With r2SCAN+rVV10, we obtain for an isolated Co adatom on the bare TaC(100) surface (remark: functionals disagree on its spin) a d_min(adatom–C) at the saddle point of the lowest-energy hopping path of 1.99 Å, a saddle-point height over the outermost atom of the clean surface, lowest-energy hopping path of 1.59 Å, a Bader charge in the transition state (TS) of the easiest hop of 0.00 e and an absolute Hirshfeld spin moment of the adatom at the saddle point of the easiest hop of 1.68 μB.
With r2SCAN+rVV10, we obtain for an isolated Ta adatom on the bare TiC(100) surface a nearest-neighbor C distance at the lowest-energy site of 2.00 Å, a height h at the preferred adsorption site, above the top atom of the clean surface of 1.72 Å, a Bader charge q in the most favorable site of 0.86 e and a size of the adatom's Hirshfeld spin moment at its lowest-energy binding site of 0.00 μB.